[BEEF-vdW] NbTiN (P4/nmm): density of states N(E) averaged over approximately E_F ± 0.2 eV = 0.423 states/eV per atom, Hill shear modulus = 85.84 GPa, Young's modulus (Voigt–Reuss–Hill average) = 224.6 GPa, elastic stiffness c11 = 348.1 GPa, elastic stiffness c12 = 165.8 GPa, elastic stiffness c13 = 131.0 GPa
[SCAN+rVV10] Hf8Pt (I4/mmm): density of states N(E) averaged over approximately E_F ± 0.2 eV = 1.319 states/eV per atom
[PBEsol] Rh (R-3m), at 6 GPa: density of states N(E) averaged over approximately E_F ± 0.2 eV = 1.438 states/eV per atom, average electron speed at the Fermi level = 4.213 10⁵ m/s
[mTASK] Nd2MnReGe2 (P-4m2) (remark: doubtful): density of states N(E) averaged over approximately E_F ± 0.2 eV = 0.740 states/eV per atom, electron spin polarization in an energy window around E_F = 41.89 %, maximum spin magnetic moment on a single atom = 3.891 Bohr magnetons
[MS0] SrAg2Ga3 (P6/mmm): density of states N(E) averaged over approximately E_F ± 0.2 eV = 0.276 states/eV per atom
[r2SCAN] TiNbO4 (I-4m2), +4.5% shear strain between [100] and [001]: density of states N(E) averaged over approximately E_F ± 0.2 eV = 0.362 states/eV per atom, electron spin polarization in an energy window around E_F = 77.44 %, maximum spin magnetic moment on a single atom = 0.523 Bohr magnetons, strain energy = 0.439 meV atom⁻¹, τ = 0.835 GPa
[r2SCAN] CdO (Fm-3m), +2% biaxial strain in the (001) plane: density of states N(E) averaged over approximately E_F ± 0.2 eV = 0.044 states/eV per atom, strain energy = 6.412 meV atom⁻¹, average in-plane stress (tensile positive) = 3.745 GPa
[PBEsol] Zr3MoC4 (R-3m): density of states N(E) averaged over approximately E_F ± 0.2 eV = 0.258 states/eV per atom, Hill shear modulus = 183.5 GPa, Young's modulus (Voigt–Reuss–Hill average) = 447.2 GPa, elastic stiffness c11 = 496.7 GPa, elastic stiffness c12 = 132.6 GPa, elastic stiffness c13 = 161.8 GPa
[LDA] MgSc2Sn2 (P4/mbm), on the lattice of MgSc2Ge2: density of states N(E) averaged over approximately E_F ± 0.2 eV = 0.410 states/eV per atom
[r2SCAN] Ba6MgPbO2 (Fm-3m): density of states N(E) averaged over approximately E_F ± 0.2 eV = 0.872 states/eV per atom
[r2SCAN] Ta5W4Mo (P4/mmm), +3% uniaxial strain along [110]: density of states N(E) averaged over approximately E_F ± 0.2 eV = 0.656 states/eV per atom, strain energy = 9.127 meV atom⁻¹, uniaxial stress (+ tensile, − compressive) = 6.043 GPa
[LDA] Hf2SnS4Te2 (P3m1), -1.6% biaxial strain in the (0001) plane: density of states N(E) averaged over approximately E_F ± 0.2 eV = 0.293 states/eV per atom
[HSE06] Cu6InGe (P4/mmm): density of states N(E) averaged over approximately E_F ± 0.2 eV = 0.201 states/eV per atom
[PBEsol] La5As4Sb (I4/mmm), +1.5% biaxial strain in the (001) plane: density of states N(E) averaged over approximately E_F ± 0.2 eV = 0.098 states/eV per atom, strain energy = 6.870 meV atom⁻¹, average in-plane stress (tensile positive) = 2.418 GPa
[r2SCAN] La2YSbAs (Pmc21): density of states N(E) averaged over approximately E_F ± 0.2 eV = 0.921 states/eV per atom
[OFR2] PtS2F2 (C2/m): density of states N(E) averaged over approximately E_F ± 0.2 eV = 0.465 states/eV per atom
[HSE06] Co2ZrSi2 (I4/mmm), -3% uniaxial strain along [100]: density of states N(E) averaged over approximately E_F ± 0.2 eV = 0.283 states/eV per atom
[r2SCAN] TiPd3 (Pmmn), +3% biaxial strain in the (001) plane, other dimensions held (remark: doubtful: the average over energy may be far from the value at the Fermi level itself, and can even change the other way): density of states N(E) averaged over approximately E_F ± 0.2 eV = 0.538 states/eV per atom
[WC] AuCu7 (Fm-3m): density of states N(E) averaged over approximately E_F ± 0.2 eV = 0.295 states/eV per atom, Hill shear modulus = 54.75 GPa, Young's modulus (Voigt–Reuss–Hill average) = 148.2 GPa, elastic stiffness c11 = 201.3 GPa, elastic stiffness c12 = 152.0 GPa, elastic stiffness c44 = 92.63 GPa
[MS2] Mg2HfPb (P4/mmm), +6.75% shear strain between [100] and [001]: density of states N(E) averaged over approximately E_F ± 0.2 eV = 0.462 states/eV per atom, average electron speed at the Fermi level = 5.811 10⁵ m/s, strain energy = 15.64 meV atom⁻¹, τ = 3.487 GPa
[PBEsol] Sc2FeRuCo4C2 (I4/mmm): density of states N(E) averaged over approximately E_F ± 0.2 eV = 0.478 states/eV per atom, electron spin polarization in an energy window around E_F = -42.57 %, maximum spin magnetic moment on a single atom = 0.586 Bohr magnetons
[LDA] CsTcBr6 (R-3m): density of states N(E) averaged over approximately E_F ± 0.2 eV = 0.917 states/eV per atom
[LDA] Co2FeGa (Fm-3m): density of states N(E) averaged over approximately E_F ± 0.2 eV = 0.400 states/eV per atom, average electron speed at the Fermi level = 4.607 10⁵ m/s, electron spin polarization in an energy window around E_F = 9.27 %, Hill shear modulus = 97.48 GPa, Young's modulus (Voigt–Reuss–Hill average) = 257.0 GPa, elastic stiffness c11 = 302.1 GPa
[r2SCAN] V5CuFe4 (P4/mmm) (remark: doubtful: it relaxed to a cell whose proportions differ from the given one's by over 8%): density of states N(E) averaged over approximately E_F ± 0.2 eV = 0.764 states/eV per atom, maximum spin magnetic moment on a single atom = 2.566 Bohr magnetons